compound; symmetry; case; experiment; method; remark; energy of formation [eV/atom]
orthorhombic Sn2AsBr; Pmn21, No. 31; 2D form, 1 layer; -; DFT (LDA); doubtful: it includes the strain energy of another functional's geometry; -0.36
orthorhombic GeSiC; Imm2, No. 44; -; -; DFT-PBEsol; -; 0.41
hafnium zirconium tin selenide Hf2ZrSn3Se12; -; 2D form; -; SevenNet-0 (machine-learned potential); -; -0.87
orthorhombic Mg2Bi3SbO12; Cmm2, No. 35; -; -; DFT-PBEsol; -; -1.43
2H-GaCuO2; P63/mmc, No. 194; -; -; DFT-PBE; -; -1.30
tetragonal BaPbSr2Sn4O12; I4/mmm, No. 139; -; -; DFT-r2SCAN; -; -2.26
monoclinic zirconium tin selenide ZrSnSe4; C2/m, No. 12; 2D form, 1 layer; -; PET-OMAD-S (machine-learned potential); doubtful: it includes the strain energy of another functional's geometry; -0.78
Hf2Al3NbC6; C2; -; -; MACE-MPA-0 (machine-learned potential); -; -0.17
D022 titanium trialuminide; -; -; formation enthalpy = -142.3 kJ/mol (γ); DFT-PBE; -; -0.40
monoclinic palladium iridium platinum germanide Pd3IrPt2Ge3; Pm, No. 6; -; -; PET-OMat-S (machine-learned potential); -; -0.39
rhombohedral scandium aluminum gallium nitride Sc8AlGaN10; R-3m, No. 166; -; -; DFT-PBE; -; -1.62
monoclinic ruthenium cobalt silicide RuCoSi2; P21, No. 4; -; -; SevenNet-l3i5 (machine-learned potential); -; -0.59
PdPtHgTe3; C2/m; -; -; PW91; -; -0.27
rhombohedral potassium zinc phosphide K4ZnP2; R-3m, No. 166; -; -; r²SCAN+D3(BJ); doubtful: it includes the strain energy of another functional's geometry; -0.53
orthorhombic Ca3GeO; Imma, No. 74; -; -; PBE+D3(BJ); doubtful: it includes the strain energy of another functional's geometry; -1.66
monoclinic lead beryllium magnesium sulfide Pb2Be2MgS5; C2/m, No. 12; -; -; PET-OMAD-S (machine-learned potential); -; -0.69